{"formula": "Zr₃Nb₃Pt₂", "sg": "R32", "xc": "SCAN", "remark": "doubtful: it includes the strain energy of another functional's geometry", "energy of mixing from Nb3Pt and Zr3Pt in the Pm-3n structure [meV/atom]": -13.02}